Calculated properties

According to harmonic transition-state theory on rev-vdW-DF2, the reaction CCCHCHCC* → CHCHCC* + C2* on Mo(111) (remark: this method missed its lab check on barriers) has a log10 of the forward rate constant in s⁻¹ at 200 °C of 0.2, a log10 of the forward rate constant in s⁻¹ at 300 °C of 2.4, a log10 of the forward rate constant in s⁻¹ at 400 °C of 4.1 and a log10 of the reverse reaction rate per site in s⁻¹ at unit coverages and 300 °C of 1.5.